Simulation summary

With r2SCAN, we obtain for the Ta-W compound Ta4W3 (#139) a shear modulus of 76.0 GPa, a Young's modulus of 206 GPa, a ν of 0.36, a crystallographic density D_x of 17.8 g/cm^3, a modulus of hydrostatic compression of 243 GPa and a universal anisotropy factor A_U of 0.03.
Calculations on the La-Sc-Cu-Sn compound LaScCu2Sn2 (#164) with r2SCAN yield a shear modulus of 50.1 GPa, a Young's modulus of 125 GPa, a ν of 0.24, a crystallographic density D_x of 6.94 g/cm^3, a modulus of hydrostatic compression of 79.7 GPa and a universal anisotropy factor A_U of 0.57.
With r2SCAN+rVV10, we obtain for C8H7NO3S (#11) a shear modulus of 4.6 GPa, a Young's modulus of 12.2 GPa, a ν of 0.31, a crystallographic density D_x of 1.62 g/cm^3, a modulus of hydrostatic compression of 10.5 GPa and a universal anisotropy factor A_U of 0.82.
With r2SCAN+rVV10, we obtain for P1 S1 Se3 Y1 (#2) a shear modulus of 11.7 GPa, a Young's modulus of 29.2 GPa, a ν of 0.25, a crystallographic density D_x of 4.04 g/cm^3, a modulus of hydrostatic compression of 16.3 GPa and a universal anisotropy factor A_U of 3.1.
Calculations on uranium platinum germanide (UPtGe) (#62) with r2SCAN yield a shear modulus of 52.3 GPa, a Young's modulus of 137 GPa, a ν of 0.31, a crystallographic density D_x of 13.9 g/cm^3, a modulus of hydrostatic compression of 113 GPa and a universal anisotropy factor A_U of 0.42.
Calculations on Ba1 Br2 O6 (#15) with r2SCAN yield a shear modulus of 15.4 GPa, a Young's modulus of 37.3 GPa, a ν of 0.21, a crystallographic density D_x of 3.99 g/cm^3, a modulus of hydrostatic compression of 17.6 GPa and a universal anisotropy factor A_U of 3.3.
Calculations on cesium copper niobium selenide (Cs2CuNbSe4) (#70) with r2SCAN+rVV10 yield a shear modulus of 6.6 GPa, a Young's modulus of 17.8 GPa, a ν of 0.35, a crystallographic density D_x of 4.65 g/cm^3, a modulus of hydrostatic compression of 18.2 GPa and a universal anisotropy factor A_U of 11.
Calculations on the Ag-Al compound AgAl7 (#166) with r2SCAN yield a shear modulus of 42.2 GPa, a Young's modulus of 111 GPa, a ν of 0.31, a crystallographic density D_x of 3.83 g/cm^3, a modulus of hydrostatic compression of 96.3 GPa and a universal anisotropy factor A_U of 0.01.
With r2SCAN+U, we obtain for Co2 Fe3 Nb1 O24 P6 (#146) a shear modulus of 56.0 GPa, a Young's modulus of 148 GPa, a ν of 0.32, a crystallographic density D_x of 3.57 g/cm^3, a modulus of hydrostatic compression of 138 GPa and a universal anisotropy factor A_U of 0.18.
Calculations on lanthanum copper germanide (La2Cu2Ge) (#12) with r2SCAN yield a shear modulus of 24.1 GPa, a Young's modulus of 63.5 GPa, a ν of 0.32, a crystallographic density D_x of 6.72 g/cm^3, a modulus of hydrostatic compression of 55.4 GPa and a universal anisotropy factor A_U of 0.48.
With r2SCAN+U, we obtain for Ba2FeNbO6 (Fm-3m) a shear modulus of 93.7 GPa, a Young's modulus of 236 GPa, a ν of 0.26, a crystallographic density D_x of 6.44 g/cm^3, a modulus of hydrostatic compression of 165 GPa and a universal anisotropy factor A_U of 0.17.
Calculations on holmium iron carbide (Ho2Fe17C3) (#166) with r2SCAN yield a shear modulus of 82.3 GPa, a Young's modulus of 210 GPa, a ν of 0.27, a crystallographic density D_x of 8.01 g/cm^3, a modulus of hydrostatic compression of 154 GPa and a universal anisotropy factor A_U of 0.05.
With r2SCAN, we obtain for ZrPd6Au (P4/mmm) a shear modulus of 58.5 GPa, a Young's modulus of 158 GPa, a ν of 0.35, a crystallographic density D_x of 12.2 g/cm^3, a modulus of hydrostatic compression of 179 GPa and a universal anisotropy factor A_U of 1.3.
With r2SCAN, we obtain for the Sc-Mg-Ag compound Sc4MgAg5 (#123) a shear modulus of 33.6 GPa, a Young's modulus of 88.8 GPa, a ν of 0.32, a crystallographic density D_x of 6.30 g/cm^3, a modulus of hydrostatic compression of 83.7 GPa and a universal anisotropy factor A_U of 1.2.
Calculations on Co2 Mn3 Ni1 O24 P6 (#1) with r2SCAN+U yield a shear modulus of 66.9 GPa, a Young's modulus of 171 GPa, a ν of 0.28, a crystallographic density D_x of 3.65 g/cm^3, a modulus of hydrostatic compression of 129 GPa and a universal anisotropy factor A_U of 0.03.
With r2SCAN, we obtain for Ca5ZnO6 (C2/m) a shear modulus of 69.8 GPa, a Young's modulus of 176 GPa, a ν of 0.26, a crystallographic density D_x of 3.83 g/cm^3, a modulus of hydrostatic compression of 124 GPa and a universal anisotropy factor A_U of 0.11.
With r2SCAN, we obtain for Y3Ge3Si2 (P-62m) a shear modulus of 50.1 GPa, a Young's modulus of 124 GPa, a ν of 0.24, a crystallographic density D_x of 5.38 g/cm^3, a modulus of hydrostatic compression of 79.8 GPa and a universal anisotropy factor A_U of 0.21.
Calculations on C11H15BF2 (#2) with r2SCAN+rVV10 yield a shear modulus of 5.5 GPa, a Young's modulus of 14.5 GPa, a ν of 0.31, a crystallographic density D_x of 1.38 g/cm^3, a modulus of hydrostatic compression of 12.3 GPa and a universal anisotropy factor A_U of 7.6.
Calculations on Y3InO (P4/nmm) with r2SCAN yield a shear modulus of 30.7 GPa, a Young's modulus of 80.9 GPa, a ν of 0.32, a crystallographic density D_x of 5.64 g/cm^3, a modulus of hydrostatic compression of 74.7 GPa and a universal anisotropy factor A_U of 8.3.
Calculations on ScRh3Zn2 (P-3m1) with r2SCAN yield a shear modulus of 71.8 GPa, a Young's modulus of 190 GPa, a ν of 0.32, a crystallographic density D_x of 9.42 g/cm^3, a modulus of hydrostatic compression of 177 GPa and a universal anisotropy factor A_U of 0.33.
With r2SCAN, we obtain for zinc chromium nitride (ZnCrN2) (#33) a shear modulus of 70.8 GPa, a Young's modulus of 188 GPa, a ν of 0.33, a crystallographic density D_x of 5.37 g/cm^3, a modulus of hydrostatic compression of 181 GPa and a universal anisotropy factor A_U of 0.07.
With r2SCAN, we obtain for the Sc-Pd compound Sc2Pd (#227) a shear modulus of 33.5 GPa, a Young's modulus of 89.9 GPa, a ν of 0.34, a crystallographic density D_x of 5.41 g/cm^3, a modulus of hydrostatic compression of 95.0 GPa and a universal anisotropy factor A_U of 0.00.
With r2SCAN, we obtain for strontium vanadium ruthenium arsenide (SrVRuAs2) (#119) a shear modulus of 24.7 GPa, a Young's modulus of 67.0 GPa, a ν of 0.35, a crystallographic density D_x of 6.37 g/cm^3, a modulus of hydrostatic compression of 76.8 GPa and a universal anisotropy factor A_U of 0.30.
With r2SCAN, we obtain for scandium cobalt carbide (ScCoC2) (#38) a shear modulus of 104 GPa, a Young's modulus of 264 GPa, a ν of 0.27, a crystallographic density D_x of 5.10 g/cm^3, a modulus of hydrostatic compression of 175 GPa and a universal anisotropy factor A_U of 0.76.